Calculated properties

formula, space group, theory, result, lab value
zinc-blende InSb, F-43m, r2SCAN+rVV10, theoretical density 5.67 g cm⁻³; cohesive energy of the solid 2.92 eV/atom, "density = 5.78 g/cm³ (300 K), cohesive energy = 523 kJ/mol (enthalpy of atomization)"
Ce2InGe2, P4/mbm, r2SCAN, theoretical density 7.15 g cm⁻³; energy above the convex hull of competing phases -2 meV per atom; cohesive energy of the solid 4.41 eV/atom; DOS at the Fermi level 0.56 per eV per atom, -
HfIr3B4, P6_3/m, r2SCAN, theoretical density 15.20 g cm⁻³; energy above the convex hull of competing phases 20 meV per atom; cohesive energy of the solid 7.12 eV/atom; DOS at the Fermi level 0.29 per eV per atom, -
MnIn8(PF6)7F6, P1, r2SCAN, theoretical density 3.67 g cm⁻³; energy above the convex hull of competing phases 88 meV per atom; cohesive energy of the solid 3.98 eV/atom, -